With DFT (r2SCAN), we obtain for Ca10(O2)(PO4)6 (P-3) a rms displacement along one axis at 298 K (Ca) of 0.087 Å, a rms displacement along one axis at 298 K (P) of 0.070 Å and a rms displacement along one axis at 298 K (O) of 0.103 Å.
Calculations on LTT Pr2NiO4 with r²SCAN+U yield a rms displacement along one axis at 298 K (Pr) of 0.072 Å, a rms displacement along one axis at 298 K (Ni) of 0.070 Å and a rms displacement along one axis at 298 K (O) of 0.091 Å.
With DFT (r2SCAN), we obtain for Eu2PdSi3 (europium palladium silicide) (P6/mmm) a rms displacement along one axis at 298 K (Eu) of 0.085 Å, a rms displacement along one axis at 298 K (Pd) of 0.083 Å and a rms displacement along one axis at 298 K (Si) of 0.085 Å.
Calculations on MnSnTe2 (manganese tin telluride) (R-3m) with r²SCAN+rVV10 yield a rms displacement along one axis at 298 K (Mn) of 0.118 Å, a rms displacement along one axis at 298 K (Sn) of 0.115 Å and a rms displacement along one axis at 298 K (Te) of 0.103 Å.
With DFT (r2SCAN), we obtain for BaBiAlO4 (P21/m) a rms displacement along one axis at 298 K (Ba) of 0.107 Å, a rms displacement along one axis at 298 K (Bi) of 0.107 Å, a rms displacement along one axis at 298 K (Al) of 0.099 Å and a rms displacement along one axis at 298 K (O) of 0.129 Å.
Calculations on TlGdS2 (thallium gadolinium sulfide) (R-3m) with r²SCAN+rVV10 yield a rms displacement along one axis at 298 K (Tl) of 0.152 Å, a rms displacement along one axis at 298 K (Gd) of 0.091 Å and a rms displacement along one axis at 298 K (S) of 0.098 Å.
With r²SCAN+U, we obtain for Cu2Mn3O8 (copper manganese oxide) (C2/m) a rms displacement along one axis at 298 K (Cu) of 0.071 Å, a rms displacement along one axis at 298 K (Mn) of 0.057 Å and a rms displacement along one axis at 298 K (O) of 0.070 Å.
With DFT (r2SCAN), we obtain for Sr2CuO2F2 (I4/mmm) a rms displacement along one axis at 298 K (Sr) of 0.078 Å, a rms displacement along one axis at 298 K (Cu) of 0.071 Å, a rms displacement along one axis at 298 K (O) of 0.087 Å and a rms displacement along one axis at 298 K (F) of 0.095 Å.
Calculations on La3WO6(BO3) (P6_3) with DFT (r2SCAN) yield a rms displacement along one axis at 298 K (La) of 0.077 Å, a rms displacement along one axis at 298 K (W) of 0.065 Å, a rms displacement along one axis at 298 K (B) of 0.081 Å and a rms displacement along one axis at 298 K (O) of 0.103 Å.
With DFT (r2SCAN), we obtain for tetragonal BaNi2As2 (I4/mmm) a rms displacement along one axis at 298 K (Ba) of 0.104 Å, a rms displacement along one axis at 298 K (Ni) of 0.123 Å and a rms displacement along one axis at 298 K (As) of 0.111 Å.
With DFT (r2SCAN), we obtain for intermetallic CoIn3 (P4_2/mnm) a rms displacement along one axis at 298 K (Co) of 0.079 Å and a rms displacement along one axis at 298 K (In) of 0.109 Å.
Calculations on LaAg2Si2 (lanthanum silver silicide) (I4/mmm) with DFT (r2SCAN) yield a rms displacement along one axis at 298 K (La) of 0.077 Å, a rms displacement along one axis at 298 K (Ag) of 0.093 Å and a rms displacement along one axis at 298 K (Si) of 0.082 Å.